Compound	Symmetry	Theory	D(E) averaged from about 0.2 eV below to about 0.2 eV above EF [states/eV per atom]
HfAu8	I4/mmm	r2SCAN	0.433